Q: What does HSE06@PBE give for LaLuAl<sub>2</sub>O<sub>6</sub> in I-42m?
A: The calculated electronic band gap is 5.58 eV.

Q: What does PBEsol give for SnSi<sub>2</sub>Ge<sub>3</sub> in I-4m2?
A: The lowest optical phonon frequency at Γ (imaginary shown as negative) is 57.87 cm-1.

Task: estimate the LAK result for a (010)-oriented film of InAl<sub>2</sub>P<sub>3</sub> (approximately 12 Å thick, {110} in cubic notation, with antimony replacing the outermost phosphorus).
Answer: electron affinity 3.90 eV

Task: estimate the PBE result for Zr<sub>2</sub>CoNiIn in Cmmm.
Answer: electronic density of states near the Fermi level (within about 0.4 eV) 0.737 states/eV per atom